{"formula": "Cd2STe", "sg": "P-4m2", "xc": "DFT (LDA)", "Voigt–Reuss–Hill shear modulus [GPa]": 15.88, "Young's modulus (Voigt–Reuss–Hill average) [GPa]": 43.35, "second-order elastic constant C11 [GPa]": 82.68, "second-order elastic constant C12 [GPa]": 32.72, "second-order elastic constant C13 [GPa]": 46.48}
{"formula": "hexagonal TiSiC2", "sg": "#186", "xc": "DFT (PBE)", "Voigt–Reuss–Hill shear modulus [GPa]": 77.61, "Young's modulus (Voigt–Reuss–Hill average) [GPa]": 203.2, "second-order elastic constant C11 [GPa]": 331.3, "second-order elastic constant C12 [GPa]": 112.0, "second-order elastic constant C13 [GPa]": 116.2}
{"formula": "zinc-blende CdSe", "sg": "F-43m", "xc": "PET-OMat-S (machine-learned potential)", "Voigt–Reuss–Hill shear modulus [GPa]": 15.26, "Young's modulus (Voigt–Reuss–Hill average) [GPa]": 41.06, "second-order elastic constant C11 [GPa]": 56.22, "second-order elastic constant C12 [GPa]": 38.39, "second-order elastic constant C44 [GPa]": 21.86, "measured": "CdSe (F-43m): Young's modulus 53 GPa (film, on GaSb (211)B substrate, nanoindentation); CdSe (P63mc): shear modulus 15.3 GPa"}
{"formula": "SiGe", "sg": "Pmma", "xc": "DFT (PBEsol)", "Voigt–Reuss–Hill shear modulus [GPa]": 55.48, "Young's modulus (Voigt–Reuss–Hill average) [GPa]": 135.8, "ν (Hill average)": 0.223, "empirically predicted hardness H_V [GPa]": 8.378, "longitudinal sound velocity v_l (polycrystalline) [km s⁻¹]": 6.320}
{"formula": "Ga4P2AsSb", "sg": "Amm2", "xc": "GFN1-xTB (tight binding)", "Voigt–Reuss–Hill shear modulus [GPa]": 30.97, "Young's modulus (Voigt–Reuss–Hill average) [GPa]": 79.74, "ν (Hill average)": 0.287, "empirically predicted hardness H_V [GPa]": 4.676, "longitudinal sound velocity v_l (polycrystalline) [km s⁻¹]": 4.759, "shear sound speed (polycrystalline) [km s⁻¹]": 2.599}
{"formula": "cubic Fe4Co3Ni intermetallic", "sg": "#229", "xc": "EAM (force field)", "Voigt–Reuss–Hill shear modulus [GPa]": 61.40, "Young's modulus (Voigt–Reuss–Hill average) [GPa]": 164.7, "second-order elastic constant C11 [GPa]": 199.8, "second-order elastic constant C12 [GPa]": 158.8, "second-order elastic constant C44 [GPa]": 122.7}
{"formula": "rhombohedral ZnGeN2", "sg": "#160", "xc": "PET-OMAD-S+D3(BJ) (machine-learned potential)", "Voigt–Reuss–Hill shear modulus [GPa]": 78.40, "Young's modulus (Voigt–Reuss–Hill average) [GPa]": 203.4, "second-order elastic constant C11 [GPa]": 291.6, "second-order elastic constant C12 [GPa]": 117.7, "second-order elastic constant C13 [GPa]": 90.15, "second-order elastic constant C33 [GPa]": 322.7}
{"formula": "orthorhombic Zn3MoN4 (zinc molybdenum nitride)", "sg": "#26", "xc": "PET-OMAD-S (machine-learned potential)", "Voigt–Reuss–Hill shear modulus [GPa]": 49.52, "Young's modulus (Voigt–Reuss–Hill average) [GPa]": 130.4, "ω_max(Γ) of the simulation cell [cm^-1]": 863.9, "ΔE relative to the Pmn21 configuration [meV/atom]": 140.6, "ν (Hill average)": 0.316, "longitudinal sound velocity v_l (polycrystalline) [km s⁻¹]": 5.609}